{"compound": "Ge2 Sc2 Te5", "space_group": "P3̄m1", "system": "-3.6% [0001] uniaxial strain", "method": "rev-vdW-DF2", "lattice parameter a [Å]": 4.206, "c-axis length [Å]": 16.45, "volumetric mass density [g/cm³]": 5.754, "⟨d_NN⟩ [Å]": 2.909, "d_min(Ge–first shell) [Å]": 2.952, "maximum first-shell bond length around germanium [Å]": 2.983}
{"compound": "Sn1 Te2", "space_group": "Pa3̄", "method": "LDA", "average DOS within approximately ±0.4 eV of the Fermi level [states/eV per atom]": 0.450}
{"compound": "Au2 Ni5", "space_group": "C2/m", "method": "MACE-MPA-0 (machine-learned potential)", "volume [A^3/atom]": 12.9}
{"compound": "Co1 Cu4 Ni1", "space_group": "R3̄m", "method": "MACE-MPA-0 (machine-learned potential)", "second-order elastic constant C11 [GPa]": 82.52, "second-order elastic constant C12 [GPa]": 98.57, "second-order elastic constant C13 [GPa]": 89.55, "second-order elastic constant C33 [GPa]": 105.0, "second-order elastic constant C44 [GPa]": 15.06}